When a lanthanum substitutional on hafnium adjacent to a carbon substitutional on oxygen in HfZrO$_{4}$ (Pc) (polar orthorhombic phase, Hf and Zr in alternate (001) planes, charge 0, spin 1/2, on the O site with 2 Hf and 2 Zr at a mean 2.19 Å, about C1 symmetry, nucleus: Hf with 6 O at 2.00 to 2.30 Å and 1 C at 2.17 Å, 2.17 Å from the atom with the most spin) is calculated with HSE06 (remark: this charge is never the stable one; the isotropic part lacks core polarization), the hafnium-177 hyperfine interaction tensor eigenvalue closest to zero is 0.90 MHz, the ¹⁷⁷Hf A-tensor eigenvalue of intermediate magnitude is 2.06 MHz and the largest-magnitude principal value of the ¹⁷⁷Hf hyperfine tensor is 7.64 MHz.
When a hafnium vacancy adjacent to a tungsten substitutional on hafnium in m-HfO$_{2}$ (charge -1, spin 1/2, about C1 symmetry, nucleus: Hf with 7 O at 2.04 to 2.24 Å, 2.22 Å from the atom with the most spin) is calculated with HSE06 (remark: this charge is never the stable one; the isotropic part lacks core polarization), the hafnium-177 hyperfine interaction tensor eigenvalue closest to zero is -16.5 MHz, the ¹⁷⁷Hf A-tensor eigenvalue of intermediate magnitude is -17.3 MHz and the largest-magnitude principal value of the ¹⁷⁷Hf hyperfine tensor is -18.8 MHz.